According to r2SCAN+rVV10, Rh2Fe3 (I4/mmm) (remark: doubtful: it includes the strain energy of another functional's geometry) has an energy of formation of -0.20 eV/atom.

At the vdW-DF3-opt1 level, KGeP (P3m1) shows an energy of formation of -0.35 eV/atom.

At the SevenNet-l3i5 (machine-learned potential) level, MgIrP (P-6m2, no. 187) shows an energy of formation of -0.40 eV/atom.

According to PET-MAD-S 1.6 (machine-learned potential), Hf3Si5C8 (P3m1) has an energy of formation of -0.17 eV/atom.